## trigonal CdZn₅STe₅ [P3m1]
PBEsol results
remark: doubtful: the gap is so narrow that the bands may be inverted
conduction-band effective mass: 0.09 m₀

## tetragonal Cs₂NaAuCl₆ [I4/mmm], biaxially strained by -1.2% in the (110) plane
PBE+D3(BJ) results
conduction-band effective mass: 1.30 m₀

## cubic HfOS [P2₁3], biaxially strained by +0.75% in the (001) plane
PBEsol results
conduction-band effective mass: 0.88 m₀

## CuPt-ordered InGaP2 [R3m], +1.5% biaxial strain in the (0001) plane, other dimensions held
mBJ results
conduction-band effective mass: 0.13 m₀
expt.: InGaP2 (partially ordered, R3m): electron mass 0.08 m_e (film, from linear shift of interface free-electron to acceptor line in GaAs/InGaP2 heterostructure, magneto-photoluminescence)